Crystal; Symmetry; Case; Method; Remark; Result
monoclinic Pb2SnBeTe4 (lead tin beryllium telluride); No. 12; -; SOGGA; doubtful: it includes the strain energy of another functional's geometry; enthalpy of formation -0.17 eV/atom
hexagonal V2MoCrN4 (vanadium molybdenum chromium nitride); No. 187; -; SevenNet-l3i5 (machine-learned potential); -; "elastic constant C44 97.06 GPa; ν (Hill average) 0.312; longitudinal wave velocity of the polycrystalline aggregate 8.292 km/s; polycrystalline transverse sound velocity 4.331 km/s; Debye characteristic temperature from elastic data 690.0 K"
PuCo2Si2; Fmmm; +2.25% uniaxial strain along [100]; DFT (PBEsol); -; magnetization M 0.00 μ_B/atom
ScAgAlSn; Pmmm; -; DFT (PBEsol); -; incompressibility 89 GPa
Ni13Co2; C2/m; -; DFT (PBEsol); -; "electronic DOS in a window of about ±0.4 eV centered on the Fermi energy 1.349 states/eV per atom; near-E_F spin polarization -68.15 %; largest atomic spin magnetic moment 1.791 Bohr magnetons"
triclinic intermetallic W2CoRh; No. 1; P1 site ordering, fraction of unlike pairs = 50%; HSE06 hybrid DFT; -; electronic DOS in a window of about ±0.4 eV centered on the Fermi energy 0.622 states/eV per atom
orthorhombic Cd1 Pb3 S3 Se1; No. 47; -; PET-MAD-S 1.6 (machine-learned potential); -; lowest Γ-point phonon frequency excluding acoustic modes (imaginary reported as negative) -58.73 cm^-1
NaCoC4O4; I-4m2; -; BEEF-vdW; -; orientationally averaged effective hole mass (harmonic average) 3.251 mₑ
tetragonal intermetallic Mg3Lu4Al; No. 123; lattice parameters set to Mg3Sc4Al values; r2SCAN meta-GGA; -; "electronic DOS in a window of about ±0.2 eV centered on the Fermi energy 0.699 states/eV per atom; G_H 41.95 GPa; Hill Young's modulus E_H 105.8 GPa; elastic constant C11 99.97 GPa; elastic constant C12 57.74 GPa; elastic constant C13 63.65 GPa"
tetragonal NaCaIrH6 (sodium calcium iridium hydride); No. 129; biaxially strained by +0.8% in the (001) plane; HSE06 hybrid DFT; -; computed band gap 4.77 eV
tetragonal Pd5AuSb (palladium gold antimonide); No. 123; -; DFT-LDA; -; computed band gap 0.00 eV
monoclinic C5 Cl3 Mn1 O5 Sn1; No. 14; biaxially strained by -1% in the (001) plane; DFT-LDA; -; average electron effective mass 1.60 mₑ
LT-TiPtGe; -; [001]–[110] shear strain: +1.2%; DFT (PBEsol); -; computed band gap 0.84 eV
rhombohedral Al2 Ga5 P5 Sb2; No. 160; -; r2SCAN meta-GGA; -; average volume per atom 22.7 A^3/atom
trigonal RbFeGaF6 (rubidium iron gallium fluoride); No. 149; -; PBEsol+SOC; -; magnetization M 0.44 μ_B/atom
Sc2MnAuC; P4/mmm; -; DFT (PBEsol); not the ground state; "unit-cell parameter a 4.521 Å; c-axis length 3.689 Å; ρ 7.792 g/cm³; average nearest-neighbor distance ⟨d_NN⟩ 2.226 Å"
MnAl6Sn2; P-62m; -; DFT (PBEsol); -; average volume per atom 18.1 A^3/atom
orthorhombic Cd2 Hg3 S2 Te3; No. 44; P = 6 GPa; DFT (PBEsol); -; electronic DOS in a window of about ±0.2 eV centered on the Fermi energy 0.357 states/eV per atom
trigonal Co1 O6 Sb2; No. 162; -; PET-OMat-S (machine-learned potential); -; "elastic constant C44 44.17 GPa; ν (Hill average) 0.295; longitudinal wave velocity of the polycrystalline aggregate 5.668 km/s; polycrystalline transverse sound velocity 3.056 km/s; Debye characteristic temperature from elastic data 442.3 K"
trigonal Al2 Ga4 P1 Sb5; No. 156; -; vdW-DF2; -; "G_H 25.31 GPa; Hill Young's modulus E_H 62.31 GPa; elastic constant C11 74.83 GPa; elastic constant C12 24.79 GPa; elastic constant C13 14.34 GPa; elastic constant C33 90.91 GPa"
rhombohedral C1 Mg1 N2; No. 166; biaxially strained by -0.5% in the (11-20) plane; DFT-LDA; -; "orientationally averaged effective hole mass (harmonic average) 1.136 mₑ; strain energy 0.506 meV per atom; direction-averaged in-plane stress σ_ip (positive for tension) -1.569 GPa"
tetragonal Mn1 Se4 Te1 Zn4; No. 82; -; PET-OMat-S (machine-learned potential); -; "G_H 21.26 GPa; Hill Young's modulus E_H 56.04 GPa; elastic constant C11 74.99 GPa; elastic constant C12 36.94 GPa; elastic constant C13 42.52 GPa; elastic constant C33 68.42 GPa"
Cd4MgS3Te2; Cm; -; r2SCAN meta-GGA; doubtful; orientationally averaged effective hole mass (harmonic average) 0.370 mₑ
tetragonal AgSe (silver selenide); No. 87; [001] axis strained uniaxially by +2.4%; r2SCAN meta-GGA; -; average transverse strain -0.778 %